First-principles data

According to PBEsol, Sn incorporated on the As sublattice in rhombohedral ordered AlP0.5As0.5 in No. 160 (+1.2% biaxial strain in the (0001) plane (cubic {111}), 1 in 7 substituted) has a substitution energy of 2.48 eV. At the PBE level, PtNiSi in P3m1 shows a volume of 13.8 Å³/atom. According to PBEsol, monoclinic InAlSc2N4 in No. 10 has a mean distance from Sc to its 6 nearest neighbours of 2.215 Å and a mean distance from Al to its 6 nearest neighbours of 2.141 Å. At the LDA level, the (10-10) surface of MoB2 in P63/mmc (7.6 Å film) shows a density of states within about 0.2 eV of the Fermi level of 0.339 states/eV per atom. At the r²SCAN+rVV10 level, epsilon-In2S3(0001) surface (11.9 Å thick film) (remark: doubtful: it includes the strain energy of another functional's geometry) shows a surface energy of 0.33 J/m2. According to r²SCAN, the (10-10) surface of ThRh2 in P63/mmc (16.2 Å film) has a mean distance to the nearest neighbour of 2.708 Å, a distance between the film's outermost nuclei of 14.82 Å and a shortest distance between two atoms of 2.494 Å. At the LAK level, rhombohedral Cd4MgSe3Te2(11-20) surface in No. 160 (8.8 Å thick film) shows an ionization potential of 5.84 eV. According to PBEsol, orthorhombic GaHf2Si in No. 31 has a density of states within about 0.2 eV of the Fermi level of 0.454 states/eV per atom. According to rev-vdW-DF2, rhombohedral GeSb2SeTe3 in No. 160 (remark: doubtful: the gap is so narrow that the bands may be inverted) has an electron effective mass of 0.12 m_e. According to rev-vdW-DF2, Br incorporated on the Te sublattice (site 1 of 3) in trigonal VMoSeTe3 in No. 156 (1 out of 12) has a spin polarisation near the Fermi level of -17.83 %, a net spin moment of the cell of 2.451 μB and a largest spin moment on one atom of 0.604 μB. At the rSCAN level, a 2D sheet of tetragonal SiS2 in No. 137 (layer number N = 1) shows a hole mass (harmonic mean over directions) of 0.623 m_e. At the PBE level, monoclinic AuAsO3 in No. 15 shows a volume of 21.6 Å³/atom. According to PET-OMat-S+D3(BJ) (machine-learned potential), the (100) surface of BaCdSbF in P4/nmm (7.0 Å film) has a surface energy of 0.69 J/m2. At the r²SCAN level, Lu3YO6 in Pm (remark: doubtful: it includes the strain energy of another functional's geometry) shows a formation energy of -3.96 eV/atom. At the PBE+D3(BJ) level, rhombohedral In2MgSe4 in No. 166 shows a hole mass (harmonic mean over directions) of 1.382 m_e. At the PBE level, a slab cut parallel to the (001) plane of NbC (t ≈ 11 Å, outermost Nb atoms replaced with V) shows a density of states within about 0.2 eV of the Fermi level of 0.501 states/eV per atom.